gas-phase dissociative electron attachment e⁻ + SiH2(OMe)2 → SiH(OMe)2 + H⁻ by B2GP-PLYP-D3(BJ)//ωB97X-D3(BJ) (remark: not checked against measurements) => thermodynamic threshold energy at 0 K 3.43 eV
loss of H⁻ from RuO2H2 on gas-phase electron attachment to leave neutral RuO2H by CCSD(T)//ωB97X-D3(BJ) (remark: not checked against measurements; some of this molecule's thresholds have a large triples correction) => thermodynamic threshold energy at 0 K 2.31 eV
gas-phase NH2⁺ formation via e⁻ + GeH(NH2) → GeH + NH2⁺ + 2e⁻ by ωB97M-V//ωB97X-D3(BJ) (remark: not checked against measurements) => thermodynamic threshold energy at 0 K 14.85 eV
gas-phase NCO⁺ formation via e⁻ + NbCl4(NCO) → NbCl4 + NCO⁺ + 2e⁻ by ωB97M-V//ωB97X-D3(BJ) (remark: not checked against measurements) => thermodynamic threshold energy at 0 K 14.64 eV
loss of F⁻ from CFBr2 on gas-phase electron attachment to leave neutral CBr2 by B2GP-PLYP-D3(BJ)//ωB97X-D3(BJ) (remark: not checked against measurements) => thermodynamic threshold energy at 0 K 0.87 eV
gas-phase ion-pair dissociation e⁻ + RuH(CO)4 → Ru(CO)4⁺ + H⁻ + e⁻ by B2GP-PLYP-D3(BJ)//ωB97X-D3(BJ) (remark: not checked against measurements) => thermodynamic threshold energy at 0 K 9.40 eV
gas-phase electron-impact dissociative ionization e + C2H6 → CH3⁺ + CH3 + 2e, parent molecule: ethane by PBE0-D3(BJ)//ωB97X-D3(BJ) => thermodynamic threshold energy at 0 K 13.74 eV
gas-phase dissociative electron attachment e⁻ + GeHMe2Cl → GeHMe2⁻ + Cl by CCSD(T)//ωB97X-D3(BJ) (remark: not checked against measurements) => thermodynamic threshold energy at 0 K 3.09 eV
gas-phase electron-impact dissociative ionization (AlI3)2 + e⁻ → AlI3⁺ + AlI3 + 2e⁻ by ωB97M-V//ωB97X-D3(BJ) (remark: not checked against measurements) => thermodynamic threshold energy at 0 K 10.51 eV
reaction AlH2(NH3)(g) + e⁻ → AlH(NH3)⁺(g) + H(g) + 2e⁻ by CCSD(T)//ωB97X-D3(BJ) (remark: not checked against measurements) => thermodynamic threshold energy at 0 K 9.09 eV
loss of H⁻ from GeH(NH2) on gas-phase electron attachment to leave neutral Ge(NH2) by r2SCAN-D4//ωB97X-D3(BJ) (remark: not checked against measurements) => thermodynamic threshold energy at 0 K 2.18 eV
gas-phase reaction e + WBr6 → WBr5 + Br⁺ + 2e by B2GP-PLYP-D3(BJ)//ωB97X-D3(BJ) (remark: not checked against measurements; includes a large, rough spin-orbit shift) => thermodynamic threshold energy at 0 K 13.36 eV
reaction GaH2I(g) + e⁻ → GaHI⁺(g) + H(g) + 2e⁻ by B2GP-PLYP-D3(BJ)//ωB97X-D3(BJ) (remark: not checked against measurements) => thermodynamic threshold energy at 0 K 10.29 eV
gas-phase dissociative attachment (e + CH2(SiCl3)2 → SiCl3 + SiCl3CH2⁻), parent molecule: bis(trichlorosilyl)methane by B2GP-PLYP-D3(BJ)//ωB97X-D3(BJ) (remark: not checked against measurements) => thermodynamic threshold energy at 0 K 1.83 eV
gas-phase dissociative electron attachment e⁻ + SiH3(OPh) → SiH2(OPh)⁻ + H by CCSD(T)//ωB97X-D3(BJ) (remark: not checked against measurements) => thermodynamic threshold energy at 0 K 2.22 eV
gas-phase dissociative ionization e⁻ + TiCl3(NMe2) → TiCl2(NMe2) + Cl⁺ + 2 e⁻ by B2GP-PLYP-D3(BJ)//ωB97X-D3(BJ) (remark: not checked against measurements) => thermodynamic threshold energy at 0 K 17.20 eV